First-principles data

Q: What does RPBE//r2SCAN+rVV10 give for the removal of one surface atom as SiH4(g) on H-covered Si(100) at 10.2 H atoms/nm², starting from the clean p(2×2) buckled-dimer surface (1.18 nm² cell) (remark: not checked against measurements; a rebuilt layer, which a real surface needn't reach; an upper bound)?
A: The removal energy (at the easiest site found, with any ligands taken from the surface) is 2.85 eV.

Task: estimate the RPBE on rescaled r2SCAN geometries result for a freestanding 1.1 nm (100) film of cubic molybdenum (Im-3m, #229) (7 atomic layers, with 10.1 Cl atoms/nm² adsorbed in an ordered layer on the top face).
Answer: largest atomic magnetic moment 0.00 μB

Task: estimate the optB88-vdW//r2SCAN+rVV10 result for the reaction Ru(dmpd)2 → Ru(dmpd)* + dmpd* (Ru(dmpd)2 = bis(2,4-dimethylpentadienyl)ruthenium) on a-HfO2 with a surface OH coverage of 6.7 per nm² (1.19 nm² cell) (remark: not checked against measurements; one patch of a glass that a learned potential made; other bonds change too).
Answer: reaction energy (from the separated reactants to the adsorbed products) 0.93 eV

Task: estimate the HSE result for an interstitial O2 molecule in amorphous InGaZnO4 of low density (4.75 g/cm³) (at a site beside a void where it rests at charge 0 as a triplet O2 molecule, with O bonded to no metal, and O bonded to no metal, Fermi level at the conduction band minimum, against O2 gas) (remark: a learned potential made the glass; not checked against measurements, and a related check on crystals missed; without dispersion; one site in one model; includes a lasting rearrangement of the glass).
Answer: formation energy (charge -2) -0.39 eV

Task: estimate the ωB97X-D3(BJ) result for gaseous SeMeCl⁺ (doublet, cation of: chloro(methyl)selenium).
Answer: zero-point energy 1.048 eV, lowest harmonic wavenumber 132 cm-1 and highest harmonic wavenumber 3185 cm-1

Task: estimate the PBE0-D3(BJ)//ωB97X-D3(BJ) result for the reactant complex of the gas-phase ligand exchange WOCl4 + Al(N(CH3)2)3 → WO(N(CH3)2)Cl3 + Al(N(CH3)2)2Cl (singlet) (remark: not checked against measurements).
Answer: enthalpy at 298 K relative to the separated reactants -110.1 kJ/mol

Task: estimate the r2SCAN+rVV10 result for the reaction O-H* + HfCl4 → O-HfCl3* + HCl at a full inhibitor layer of acetic acid (bound by AcOH + OH* → C2H3O2* + H2O; 3.4 per nm²) on a-SiO2 with a surface OH coverage of 4.1 per nm² (1.45 nm² cell) (remark: not checked against measurements; one patch of a glass that a learned potential made; the slab has a lower form).
Answer: transition-state energy (relative to the separated reactants) -0.18 eV, activation barrier (from the adsorbed state) 1.18 eV, shift of the transition-state energy by the inhibitor (inhibited less uninhibited surface, each at its best site) 0.55 eV and reaction energy (from the separated reactants to the separated products) -0.24 eV

Task: estimate the r2SCAN+rVV10 result for the reaction Al* + 3 F* + CH4(g) → Al vacancy + AlF2(CH3)(g) + HF(g) at a top Al atom (originally bonded to 2 O and 2 F) on a-Al2O3 with an areal fluorine density of 7.2×10¹⁴ cm⁻² (1.11 nm² cell) (remark: this method missed its lab check on which materials etch; one patch of a glass that a learned potential made; the surface is metastable, as it has a lower form).
Answer: overall reaction energy per atom removed 5.09 eV

Task: estimate the RPBE ΔSCF on r2SCAN+rVV10 geometries result for a surface Ru atom (bonded to 6 Al and 4 Ru, and to C and Al of the adsorbate; 0.2 Å above the adsorbate-free surface's top heavy atom) beside intact adsorbed AlMe2(OiPr) on clean RuAl(110) slab (coverage 1.00 per nm²) (remark: its lab check passed, but had no case like this; at best metastable, as a reacted form is lower).
Answer: core-level Ru 3d5/2 binding-energy shift (relative to the substrate's own line) 0.18 eV

Task: estimate the transition-state theory on r2SCAN+rVV10 result for the reaction AlHMe2 → C2H6Al* + H* (by C-H scission, with the H going to the surface's N; AlHMe2 = hydridodimethylaluminium) on TiN (100), bare (1.16 nm² cell, gas at 10 Pa) (remark: this method missed its lab check on sticking probabilities; the product can fall back, so it assumes a further step that takes 1 s; with estimated vibrations).
Answer: log10 of the net rate per site in s⁻¹, ignoring competing reactions (150 °C) -16.4, log10 of the net rate per site in s⁻¹, ignoring competing reactions (250 °C) -13.4, log10 of the net rate per site in s⁻¹, ignoring competing reactions (350 °C) -11.4 and log10 of the net rate per site in s⁻¹, ignoring competing reactions (450 °C) -9.9

Task: estimate the GGA-PBEsol result for the C_Si substitutional defect at the Σ11 (113) symmetric [1-10]-tilt grain boundary in fluorite CoSi2 (one solute atom per 0.94 nm²) (remark: not checked against measurements; the fracture surfaces are metastable).
Answer: Rice-Wang change in the work of separation per solute atom (negative if embrittling) (solute left where the cleavage finds it) 0.53 eV

Q: What does r2SCAN+rVV10 give for the antipolar Pbca phase of Hf0.5Zr0.5O2 (clamped to the polar phase's (111) plane at 0% biaxial strain, in its own lowest orientation, one quasi-random Hf16Zr16O64 cell) (remark: not checked against measurements)?
A: The shortest edge of the pseudocubic cell is 5.023 Å, the middle edge of the pseudocubic cell is 5.066 Å and the longest edge of the pseudocubic cell is 5.243 Å.

Task: estimate the RPBE result for 5-atom Pd nucleus on a Cu(111) substrate (unreacted with the surface) (remark: the same calculation in r2SCAN+rVV10 missed its lab check).
Answer: energy of the heaped or upright form less the flat-lying form 0.80 eV

Task: estimate the rev-vdW-DF2//r2SCAN+rVV10 result for the reaction N-H* + SiH(NMe2)3 → N-SiH(NMe2)2* + HNMe2 (first ligand exchange) on β-Si3N4(0001) terminated with 6.0 NH2 and 6.0 NH groups per nm² (1.50 nm² cell) (remark: r2SCAN+rVV10 missed its lab check on barriers).
Answer: activation barrier (from the adsorbed state) 1.45 eV, transition-state energy (relative to the separated reactants) 0.91 eV, reverse barrier (from the adsorbed products) 1.65 eV and overall barrier (largest rise from any state to a later one, desorption included) 1.45 eV

Q: What does rev-vdW-DF2 give for the reaction Ru(tmm)(CO)3* → Ru(CO)3* + tmm* on Ru(0001) precovered with 7.5 H per nm² (1.59 nm² cell, tmm: trimethylenemethane) (remark: DFT didn't follow the whole path)?
A: The Ru-C distance in the transition state (breaking bond) is 2.18 Å, the magnitude of the transition state's imaginary frequency (rigid slab) is 126 cm-1, the net Bader charge on the adsorbate in the transition state is -1.00 e and the zero-point correction to the forward barrier is -0.04 eV.

Task: estimate the r²SCAN result for the Σ13 [001] STGB on the (510) plane in BCC Nb (remark: not checked against measurements).
Answer: work of separation 3.84 J/m²

Task: estimate the r²SCAN result for an O atom (bonded to 2 In and 1 Ga; 3.63 Å from the defect) at interstitial H (charge +1; as a hydroxyl; nearest metals Zn at 2.5 Å, Zn at 2.6 Å, In at 2.8 Å, Zn at 2.9 Å and Zn at 3.0 Å) in amorphous In-Ga-Zn-O (In:Ga:Zn = 2:1:2) (remark: not checked against measurements; a learned potential made the glass; without the cell's charged background, about 0.2 eV higher per unit of positive charge; with the core hole its sign may differ).
Answer: initial-state O 1s binding-energy shift (relative to its element's mean in the defect-free film) 0.05 eV and initial-state O 1s binding-energy shift (relative to the same atom without the defect) 0.11 eV

Q: What does r2SCAN+rVV10 on r2SCAN geometries give for interstitially incorporated Cu in amorphous GeS2 (Fermi level at mid-gap) (remark: not checked against measurements; a learned potential made the glass; no lower charge was tried; the guest binds to a flaw of the glass in some cells)?
A: The most stable charge state is -1 e.

Q: What does r2SCAN-D4/SMD//B3LYP-D4 give for Si–H bond cleavage by water, assisted by aqueous HF, in Si(SiH3)3-H (a cluster model of Si) (3 further explicit waters, etchant at 1 mol/L, an alternative to the lowest path found, direct path with no adduct) (remark: this method missed its lab check)?
A: The Gibbs energy barrier at 25 °C (largest rise from the reactants or any minimum reached first) is 137.3 kJ/mol.

Q: What does ωB97M-V/SMD//B3LYP-D4 give for the aqueous cleavage of the Si-N bond of Si(SiH3)(NH2)2-NHSiH3 (a cluster model of silicon-rich nitride) by acid hydrolysis with H3O⁺ (3 further explicit waters, etchant at 1 mol/L, associative path) (remark: this method missed its lab check; probably overstates the barrier, as another protonated group would leave first; ωB97M-V's Si-N barriers are far below those from measured etch rates)?
A: The gas-phase electronic part of the Gibbs energy barrier at 25 °C is 59.1 kJ/mol, the continuum solvation part of the Gibbs energy barrier at 25 °C is 9.7 kJ/mol, the zero-point part of the Gibbs energy barrier at 25 °C is -9.7 kJ/mol, the thermal enthalpy part of the Gibbs energy barrier at 25 °C is -5.6 kJ/mol and the entropic (-TΔS) part of the Gibbs energy barrier at 25 °C is 12.2 kJ/mol.

Task: estimate the HSE result for H at an interstitial site (H_i) in aluminium antimonide.
Answer: distance from the H atom to its nearest neighbour, Sb (charge +1) 1.77 Å and distance from the H atom to its nearest neighbour, Al (charge -1) 1.81 Å

Q: What does LAK on r2SCAN geometries give for an In atom (bonded to 5 O; 3.39 Å from the defect) at interstitial H (charge +1; as a hydroxyl; nearest metals Zn at 2.4 Å, Zn at 2.5 Å, In at 2.5 Å, Zn at 2.5 Å and Ga at 2.6 Å) in amorphous In-Ga-Zn-O (In:Ga:Zn = 5:1:6) (remark: such values missed their lab check, which had only other elements; a learned potential made the glass)?
A: The quadrupole coupling C_Q of ¹¹⁵In is -296 MHz.

Q: What does r²SCAN give for a free-standing 0.83 nm diameter [2-1-10] nanowire of MoP (P-6m2) (12 atoms per repeat, as Mo6P6) (remark: magnetic here, unlike the bulk, perhaps spuriously; functionals differ widely on its moments)?
A: The density of states at the Fermi level is 0.491 states/(eV atom).

Task: estimate the HSE06+rVV10 on r2SCAN+rVV10 geometries result for Sc single atom on freestanding graphene with a V6 hole (one C6 ring removed) edged by 6 substitutional N atoms (remark: the same calculation in r2SCAN+rVV10 missed its lab check).
Answer: binding energy (at its deepest site, against the free atom, positive if bound) 6.81 eV and energy relative to an adatom on the pristine sheet (at its deepest site) -5.61 eV

Q: What does rev-vdW-DF2//r2SCAN+rVV10 give for the reaction C4H10O3P* + H2O → BuPO3H2 + OH* at a full inhibitor layer of butylphosphonic acid (bound by BuPO3H2 + OH* → PC4H10O3* + H2O; 4.5 per nm²) on hydroxylated m-ZrO2(-111) surface (4.5 bridging OH/nm²) (1.33 nm² cell) (remark: r2SCAN+rVV10 missed its lab check on layers' densities and losses; the reference surface relaxed to a lower form)?
A: The reaction energy (from the separated reactants to the adsorbed products) is 0.35 eV.

Q: What does r²SCAN give for an O atom (bonded to 2 In and 2 Zn; 3.10 Å from the defect) (the higher in shift of 2 such) at an O vacancy (charge 0; the missing O was bonded to 3 In and 1 Zn; nearest metals Zn at 1.6 Å, In at 2.0 Å, In at 2.2 Å, In at 2.4 Å and In at 3.6 Å) in amorphous In-Ga-Zn oxide (In:Ga:Zn = 5:1:3) (remark: not checked against measurements; a learned potential made the glass; it may ionize in a larger cell; with the core hole its sign may differ)?
A: The initial-state O 1s binding-energy shift (relative to its element's mean in the defect-free film) is 0.24 eV and the initial-state O 1s binding-energy shift (relative to the same atom without the defect) is 0.00 eV.

Q: What does ωB97M-V//ωB97X-D3(BJ) give for the gas-phase dissociation ScMe2⁺ → ScMe + CH3⁺ (remark: not checked against measurements; spin-contaminated)?
A: The dissociation energy at 0 K is 6.26 eV.

Q: What does LAK on r2SCAN geometries give for an In atom (bonded to 6 O; to 5 O without the defect; 2.98 Å from the defect) at an O vacancy (charge +2; the missing O was bonded to 2 In and 2 Ga; nearest metals In at 2.2 Å, In at 2.5 Å, Ga at 2.5 Å, Ga at 2.6 Å and In at 3.0 Å) in amorphous In-Ga-Zn-O (In:Ga:Zn = 2:1:1) (remark: such values missed their lab check, which had only other elements; a learned potential made the glass; includes a lasting rearrangement of the glass)?
A: The quadrupole coupling C_Q of ¹¹⁵In is 110 MHz.

Q: What does rev-vdW-DF2//r2SCAN+rVV10 give for the reaction Ru(EtCp)2 → C14H17Ru* + H* (by C-H scission; Ru(EtCp)2 = bis(ethylcyclopentadienyl)ruthenium) at a full inhibitor layer of pyridine (bound by pyridine → C5H4N* + ½ H2; 4.7 per nm²) on clean (110) surface of tungsten (1.48 nm² cell) (remark: not checked against measurements; the inhibitors move aside, over an unknown barrier)?
A: The transition-state energy (relative to the separated reactants) is 1.62 eV, the activation barrier (from the adsorbed state) is 2.27 eV, the shift of the transition-state energy by the inhibitor (inhibited less uninhibited surface, each at its best site) is 5.08 eV and the reaction energy (from the separated reactants to the adsorbed products) is 0.93 eV.

Q: What does RPBE//rev-vdW-DF2 give for Al(CH3)2Cl adsorbed on Al-terminated θ-CuAl2(001) precovered with 2.2 acac per nm² (1.83 nm² cell, acac: acetylacetonate) (remark: the same calculation in rev-vdW-DF2 missed its lab check on clean surfaces; the surface itself rearranges; the layer has a lower arrangement that the search missed; the clean surface's cell may differ in width; it binds differently on the clean surface)?
A: The change in adsorption energy from the clean surface (positive if weaker) is 0.69 eV.

Task: estimate the ωB97M-V//ωB97X-D3(BJ) result for the gas-phase dissociative ionization e⁻ + ZnMe(OEt) → ZnMe + OEt⁺ (rearranged) + 2 e⁻ (remark: not checked against measurements).
Answer: thermochemical threshold energy at 0 K 9.95 eV

Q: What does ωB97M-V//ωB97X-D3(BJ) give for the gas-phase reaction SiH2Cl2 + H2O2 → SiH2ClOOH + HCl?
A: The reaction enthalpy at 298 K is -1.0 kJ/mol, the Gibbs energy of reaction at 100 °C and 1 bar is 2.7 kJ/mol, the Gibbs energy of reaction at 200 °C and 1 bar is 3.6 kJ/mol, the Gibbs energy of reaction at 300 °C and 1 bar is 4.4 kJ/mol and the Gibbs energy of reaction at 400 °C and 1 bar is 5.0 kJ/mol.